DFT results

Si0.67Al0.33OxNy glass (N/(N+O) = 0.37) by r2SCAN+rVV10 (remark: a learned potential made the glass; this method failed its lab check; its conductivities tend to be low) -> Allen-Feldman thermal conductivity (100 K) 0.479 W/(m K), Allen-Feldman thermal conductivity (150 K) 0.742 W/(m K), Allen-Feldman thermal conductivity (200 K) 0.939 W/(m K), Allen-Feldman thermal conductivity (250 K) 1.09 W/(m K), Allen-Feldman thermal conductivity (400 K) 1.35 W/(m K), Allen-Feldman thermal conductivity (500 K) 1.44 W/(m K)
amorphous Zr65Ti35 oxide by r2SCAN+rVV10 (remark: a learned potential made the glass; this method failed its lab check; its conductivities tend to be low) -> Allen-Feldman thermal conductivity (100 K) 0.489 W/(m K), Allen-Feldman thermal conductivity (150 K) 0.713 W/(m K), Allen-Feldman thermal conductivity (200 K) 0.875 W/(m K), Allen-Feldman thermal conductivity (250 K) 0.990 W/(m K), Allen-Feldman thermal conductivity (400 K) 1.17 W/(m K), Allen-Feldman thermal conductivity (500 K) 1.23 W/(m K)
La2O3-HfO2-ZrO2 glass (44.1 mol% HfO2 and 8.8 mol% ZrO2, balance La2O3) by r2SCAN+rVV10 (remark: a learned potential made the glass; this method failed its lab check; its conductivities tend to be low) -> Allen-Feldman thermal conductivity (100 K) 0.427 W/(m K), Allen-Feldman thermal conductivity (150 K) 0.564 W/(m K), Allen-Feldman thermal conductivity (200 K) 0.658 W/(m K), Allen-Feldman thermal conductivity (250 K) 0.720 W/(m K), Allen-Feldman thermal conductivity (400 K) 0.811 W/(m K), Allen-Feldman thermal conductivity (500 K) 0.837 W/(m K)
La0.95Sc0.05OxNy glass (N/(N+O) = 0.19) by r2SCAN+rVV10 (remark: a learned potential made the glass; this method failed its lab check; its conductivities tend to be low) -> Allen-Feldman thermal conductivity (100 K) 0.422 W/(m K), Allen-Feldman thermal conductivity (150 K) 0.541 W/(m K), Allen-Feldman thermal conductivity (200 K) 0.615 W/(m K), Allen-Feldman thermal conductivity (250 K) 0.661 W/(m K), Allen-Feldman thermal conductivity (400 K) 0.726 W/(m K), Allen-Feldman thermal conductivity (500 K) 0.744 W/(m K)
Hf0.79La0.21O1.895 glass by r2SCAN+rVV10 (remark: a learned potential made the glass; this method failed its lab check; its conductivities tend to be low) -> Allen-Feldman thermal conductivity (600 K) 0.925 W/(m K)
SiO2-CaO-TiO2-Al2O3 glass (16.9 mol% CaO, 15.9 mol% TiO2 and 5.8 mol% Al2O3, balance SiO2) by r2SCAN+rVV10 (remark: a learned potential made the glass; this method failed its lab check; its conductivities tend to be low) -> Allen-Feldman thermal conductivity (100 K) 0.445 W/(m K), Allen-Feldman thermal conductivity (150 K) 0.617 W/(m K), Allen-Feldman thermal conductivity (200 K) 0.734 W/(m K), Allen-Feldman thermal conductivity (250 K) 0.817 W/(m K), Allen-Feldman thermal conductivity (400 K) 0.962 W/(m K), Allen-Feldman thermal conductivity (500 K) 1.01 W/(m K)
amorphous In17Se83 by r2SCAN+rVV10 (remark: a learned potential made the glass; this method failed its lab check; its conductivities tend to be low) -> Allen-Feldman thermal conductivity (100 K) 0.135 W/(m K), Allen-Feldman thermal conductivity (150 K) 0.142 W/(m K), Allen-Feldman thermal conductivity (200 K) 0.144 W/(m K), Allen-Feldman thermal conductivity (250 K) 0.146 W/(m K), Allen-Feldman thermal conductivity (400 K) 0.147 W/(m K), Allen-Feldman thermal conductivity (500 K) 0.148 W/(m K)
As33Se67 glass by r2SCAN+rVV10 (remark: a learned potential made the glass; this method failed its lab check; its conductivities tend to be low) -> Allen-Feldman thermal conductivity (600 K) 0.156 W/(m K)
amorphous Hf76Y18La6 oxide by r2SCAN+rVV10 (remark: a learned potential made the glass; this method failed its lab check; its conductivities tend to be low) -> Allen-Feldman thermal conductivity (100 K) 0.426 W/(m K), Allen-Feldman thermal conductivity (150 K) 0.587 W/(m K), Allen-Feldman thermal conductivity (200 K) 0.707 W/(m K), Allen-Feldman thermal conductivity (250 K) 0.794 W/(m K), Allen-Feldman thermal conductivity (400 K) 0.931 W/(m K), Allen-Feldman thermal conductivity (500 K) 0.972 W/(m K)
Zr0.9Ge0.05Te0.05O2 glass by r2SCAN+rVV10 (remark: a learned potential made the glass; this method failed its lab check; its conductivities tend to be low) -> Allen-Feldman thermal conductivity (600 K) 1.17 W/(m K)
ZrO2-TiO2-Bi2O3 glass (23.5 mol% TiO2 and 7 mol% Bi2O3, balance ZrO2) by r2SCAN+rVV10 (remark: a learned potential made the glass; this method failed its lab check; its conductivities tend to be low) -> Allen-Feldman thermal conductivity (100 K) 0.440 W/(m K), Allen-Feldman thermal conductivity (150 K) 0.641 W/(m K), Allen-Feldman thermal conductivity (200 K) 0.787 W/(m K), Allen-Feldman thermal conductivity (250 K) 0.889 W/(m K), Allen-Feldman thermal conductivity (400 K) 1.05 W/(m K), Allen-Feldman thermal conductivity (500 K) 1.10 W/(m K)
In0.72Ga0.18Zn0.1O1.45 glass by r2SCAN+rVV10 (remark: a learned potential made the glass; this method failed its lab check; its conductivities tend to be low) -> Allen-Feldman thermal conductivity (100 K) 0.452 W/(m K), Allen-Feldman thermal conductivity (150 K) 0.586 W/(m K), Allen-Feldman thermal conductivity (200 K) 0.677 W/(m K), Allen-Feldman thermal conductivity (250 K) 0.739 W/(m K), Allen-Feldman thermal conductivity (400 K) 0.832 W/(m K), Allen-Feldman thermal conductivity (500 K) 0.860 W/(m K)
amorphous Sb52Se21Te14S13 by r2SCAN+rVV10 (remark: a learned potential made the glass; this method failed its lab check; its conductivities tend to be low) -> Allen-Feldman thermal conductivity (100 K) 0.148 W/(m K), Allen-Feldman thermal conductivity (150 K) 0.155 W/(m K), Allen-Feldman thermal conductivity (200 K) 0.158 W/(m K), Allen-Feldman thermal conductivity (250 K) 0.160 W/(m K), Allen-Feldman thermal conductivity (400 K) 0.161 W/(m K), Allen-Feldman thermal conductivity (500 K) 0.162 W/(m K)
amorphous B61Si28Zr11 oxide by r2SCAN+rVV10 (remark: a learned potential made the glass; this method failed its lab check; its conductivities tend to be low) -> Allen-Feldman thermal conductivity (100 K) 0.324 W/(m K), Allen-Feldman thermal conductivity (150 K) 0.424 W/(m K), Allen-Feldman thermal conductivity (200 K) 0.497 W/(m K), Allen-Feldman thermal conductivity (250 K) 0.552 W/(m K), Allen-Feldman thermal conductivity (400 K) 0.666 W/(m K), Allen-Feldman thermal conductivity (500 K) 0.716 W/(m K)
Ge8S68Sb24 glass by r2SCAN+rVV10 (remark: a learned potential made the glass; this method failed its lab check; its conductivities tend to be low) -> Allen-Feldman thermal conductivity (100 K) 0.149 W/(m K), Allen-Feldman thermal conductivity (150 K) 0.165 W/(m K), Allen-Feldman thermal conductivity (200 K) 0.173 W/(m K), Allen-Feldman thermal conductivity (250 K) 0.178 W/(m K), Allen-Feldman thermal conductivity (400 K) 0.183 W/(m K), Allen-Feldman thermal conductivity (500 K) 0.185 W/(m K)
As6Ga18Te76 glass by r2SCAN+rVV10 (remark: a learned potential made the glass; this method failed its lab check; its conductivities tend to be low) -> Allen-Feldman thermal conductivity (600 K) 0.130 W/(m K)